When interstitial hydrogen in amorphous InGaZnO4 quenched at 3 K/ps (charge: -1, H–Zn bond: 1.73 Å, H–In bond: 1.80 Å, nearest O to H: 2.49 Å) is calculated with DFT (r2SCAN) (remark: a learned potential made the glass; this method's wavenumbers just missed their lab check), the highest harmonic wavenumber of H is 1656 cm-1 and the Bader charge of H is -0.42 e.
When interstitial hydrogen in amorphous indium gallium zinc oxide (In:Ga:Zn = 3:2:1) (charge: -1, H–Zn bond: 1.71 Å, H–In bond: 1.86 Å, nearest O to H: 2.67 Å) is calculated with DFT (r2SCAN) (remark: a learned potential made the glass; this method's wavenumbers just missed their lab check), the highest harmonic wavenumber of H is 1574 cm-1 and the Bader charge of H is -0.44 e.
When the V_O+H complex in a-InGaO with In:Ga = 1:2 (H attached to Ga (1.62 Å) and a second Ga (1.79 Å), 2.60 Å from the closest O, charge state q = -1) is calculated with DFT (r2SCAN) (remark: a learned potential made the glass; this method's wavenumbers just missed their lab check), the highest harmonic wavenumber of H is 1852 cm-1 and the Bader charge of H is -0.47 e.
We ran DFT (r2SCAN) on substitutional hydrogen on an oxygen site, H_O, in amorphous indium gallium zinc oxide (In:Ga:Zn = 1:1:2) (charge: -1, H–Zn bond: 1.58 Å, H–Ga bond: 1.72 Å, nearest O to H: 2.54 Å) (remark: a learned potential made the glass; this method's wavenumbers just missed their lab check) and found that its highest harmonic wavenumber of H is 1867 cm-1 and its Bader charge of H is -0.45 e.